First-principles data

We ran PBEsol on r2SCAN geometries on W interstitial in a-LaAlO₃ (q = 0, average of the lowest-energy sites of the cells) (remark: not checked against measurements; a learned potential made the glass) and found that its solution energy relative to bulk W is 4.79 eV and its formation energy with μ_W set to the energy of an isolated W atom is -4.36 eV.
When one triplet O2 molecule in non-crystalline Al₂O₃ (most stable location in one simulation box, center-to-nearest-atom distance in undisturbed glass: 1.65 Å, shortest contact: O···Al 2.55 Å) is calculated with r2SCAN on r2SCAN+rVV10 geometries (remark: not checked against measurements; a learned potential made the glass; bonds of the glass change; the search can miss sites where the gas takes an electron or reacts), the solution energy E_sol (gas-phase reference, negative = bound) is 0.70 eV.
When the Sn_{Ta} defect in Ta₄N₅ (I4/m, tetragonal) (Δμi ≤ 0 and vacancy E_f ≥ 0 as the only bounds on the rich limits, no limits from other compounds) is calculated with PBEsol on r2SCAN geometries (remark: not checked against measurements), the dissolution energy of Sn from bulk Sn (Ta-rich) is 5.43 eV and the dissolution energy of Sn from bulk Sn (N-rich) is 2.60 eV.
When the Be_{Al} defect in NbAl₃ (I4/mmm, tetragonal) (lowest-energy inequivalent site, rich limits bounded by the elemental phases or spontaneous vacancy formation, competing compounds not considered) is calculated with RPBE on r2SCAN geometries (remark: not checked against measurements), the dissolution energy of Be from bulk Be (Nb-rich) is 0.11 eV and the dissolution energy of Be from bulk Be (Al-rich) is 0.66 eV.
When interstitial Fe in TiSi2 (Cmcm) is calculated with PBEsol on r2SCAN geometries (remark: not checked against measurements), the solution energy of Fe relative to bulk Fe is -0.03 eV.
When the Zn_{Ru} defect in RuTi (Pm3̄m, cubic) is calculated with PBEsol on r2SCAN geometries (remark: not checked against measurements), the heat of solution of zinc (references: bulk Zn and bulk Ru) is 1.34 eV.
We ran DFT-r2SCAN on Sc on Mo's site in MoSi2 (I4/mmm) (remark: not checked against measurements; may not be converged with the cell's size) and found that its heat of solution of scandium (references: bulk Sc and bulk Mo) is 1.92 eV.
We ran optB86b-vdW on r2SCAN geometries on the Rh_{Al} defect in Ru₂Al₃ (I4/mmm, tetragonal) (lowest-energy inequivalent site) (remark: not checked against measurements) and found that its heat of solution of rhodium (references: bulk Rh and bulk Al) is 1.72 eV.
We ran PBE0-D3(BJ) on r2SCAN+rVV10 geometries on one triplet O2 molecule in non-crystalline Hf₂Si₂O₅N₂ (lowest-energy solute site in one amorphous cell, centred 2.44 Å from the nearest atom of the solute-free host, minimum solute–host separation r(O–O) = 2.64 Å) (remark: not checked against measurements; a learned potential made the glass; the search can miss sites where the gas takes an electron or reacts) and found that its solution energy E_sol (gas-phase reference, negative = bound) is 0.20 eV.
When one triplet O2 molecule in a-SiOₓ (x = 1.75, Si₄₀O₇₀ model) (lowest-energy solute site in one amorphous cell, centred 3.11 Å from the nearest atom of the solute-free host, minimum solute–host separation r(O–O) = 3.08 Å) is calculated with PBE0-D3(BJ) on r2SCAN+rVV10 geometries (remark: not checked against measurements; the glass is a bond-switching model; the search can miss sites where the gas takes an electron or reacts), the solution energy E_sol (gas-phase reference, negative = bound) is -0.22 eV.
When the bound F–vacancy pair, with the vacancy on the Ti site, in TiTaN₂ (I4₁/amd, tetragonal) (F next to 6 N, 2 Ta and 1 Ti, vacancy formation included, F from F₂ gas, removed Ti referenced to the pure element) is calculated with PBEsol on rescaled r2SCAN geometries (remark: not checked against measurements; the real crystal is probably full of vacancies, unlike this ideal one), the solution energy E_sol excluding zero-point energy is 2.21 eV and the ZPE-corrected solution energy (ZPE from r2SCAN) is 2.25 eV.
When Be on C's site in Ta2C (P-3m1) (rich limits set by the pure elements or spontaneous vacancies, ignoring other compounds) is calculated with PBEsol on r2SCAN geometries (remark: not checked against measurements), the dissolution energy of Be from bulk Be (Ta-rich) is 1.54 eV and the dissolution energy of Be from bulk Be (C-rich) is 3.54 eV.